{"compound": "2H-WSSe", "system": "two-dimensional (2D) nanosheet, 2-layer", "method": "r2SCAN+rVV10", "remark": "doubtful", "electron affinity [eV]": 3.4}
{"compound": "In4Te3S", "system": "two-dimensional (2D) nanosheet", "method": "LAK", "remark": "doubtful", "electron affinity [eV]": 3.9}